DFT results

According to HSE06, GeO in P2_12_12_1, #19 has a theoretical minimum vertical gap between the valence and conduction bands of 1.67 eV and a theoretical fundamental gap including spin–orbit effects of 1.63 eV.

At the HSE06 level, ZnMnF6 in Fm-3m shows a theoretical minimum vertical gap between the valence and conduction bands of 4.78 eV, a D_calc of 3.49 g/cc and a decomposition energy (negative if stable) of 13 meV atom⁻¹.